With r2SCAN, we obtain for Rb3AuI2 (space group I4/mmm, tetragonal) an average volume per atom of 48.3 Å³ per atom.
Calculations on SnC (space group P42/mnm, tetragonal) (+1% axial strain in the [001] direction) with MACE-MPA-0 (machine-learned potential) yield an average volume per atom of 17.2 Å³ per atom.
Calculations on TiPd7 (space group I4/mmm, tetragonal) with HSE06 yield an average volume per atom of 14.8 Å³ per atom.
Calculations on BaLaCd2Zn2 (space group P-3m1, trigonal) with HSE06 yield an average volume per atom of 28.8 Å³ per atom.
Calculations on Nb5Cr (space group Cmmm) (-3.6% biaxial strain in the (010) plane) with PBEsol yield an average volume per atom of 16.2 Å³ per atom.
With r²SCAN+D3(BJ)+SOC, we obtain for HfV2CN2 (space group I4mm, tetragonal) an average volume per atom of 9.9 Å³ per atom.
With HSE06, we obtain for Ag2Ni3Zn (space group P4/mmm, tetragonal) (remark: doubtful: it relaxed to a cell whose proportions differ from the given one's by over 8%) an average volume per atom of 13.2 Å³ per atom.
Calculations on Ba4B2O6BrCl (space group P3m1, trigonal) with r2SCAN yield an average volume per atom of 20.5 Å³ per atom.